Computed values

Formula & Space group & Case & Method & CBM depth below vacuum [eV] \\
\hline
CaBiO2F & P21/m & (100) surface, ending in F over CaBi, from the bulk band edges & HSE06 hybrid DFT & 2.80 \\
rhombohedral Lu3AlO6 (21-34) & R-3, no. 148 & terminated by LuO over LuO2, from the bulk band edges & r2SCAN meta-GGA & 0.53 \\
tetragonal ordered BeTe0.75Se0.25 (100) & P-4m2, no. 115 & terminated by Be2Te2 over Be2TeSe, from the bulk band edges & r2SCAN meta-GGA & 3.25 \\
tetragonal ordered Hf0.5Ti0.5O2 (001) & I-4m2, no. 119 & terminated by O over Hf, from the bulk band edges & HSE06 hybrid DFT & 3.80 \\
anglesite (PbSO4) & - & (210) slab, terminated by O over O and PbSO2, from the bulk band edges & HSE06 hybrid DFT & 2.86 \\
monoclinic Fe5O8 (100) & C2/m, no. 12 & terminated by Fe over 2 O, from the bulk band edges & r2SCAN meta-GGA & 4.25 \\
half-Heusler YPdSb (111) & - & terminated by half a plane of Y over Pd, from the bulk band edges & HSE06 hybrid DFT & 1.71 \\
monoclinic BaNi2S4 (001) & P2_1/m, no. 11 & terminated by BaS over BaS, from the bulk band edges & r2SCAN meta-GGA & 3.52 \\
monoclinic Ca2V3O8 (100) & C2/m, no. 12 & terminated by Ca over 4 O, from the bulk band edges & r2SCAN+U & 1.48 \\
stannite Ag2CdSnSe4 (103) & - & terminated by Ag over Se, from the bulk band edges & r2SCAN+rVV10 & 5.31 \\
MnTi2O4 & I41/a & (001) surface, ending in half a plane of Mn over 2 O, from the bulk band edges & r2SCAN+U & 3.36 \\
monoclinic CaWO4 (010) & P2/c, no. 13 & terminated by 2 O over Ca, from the bulk band edges & HSE06 hybrid DFT & 3.32 \\
monoclinic Bi3AsTe3 (001) & P2_1/m, no. 11 & terminated by BiAsTe over Bi, from the bulk band edges & HSE06 hybrid DFT & 4.51 \\
monoclinic Ca2GaMoO6 (001) & P2_1/c, no. 14 & terminated by half a plane of Ca2O2 over 2 O, from the bulk band edges & r2SCAN+U & 1.74 \\
rhombohedral ordered Mg0.2Cd0.8S (01-120) & R3m, no. 160 & terminated by MgCd4S5 over MgCd4S5, from the bulk band edges & r2SCAN+rVV10 & 4.46 \\
zircon ThGeO4 (100) & - & terminated by O over ThGeO2, from the bulk band edges & HSE06 hybrid DFT & 2.51 \\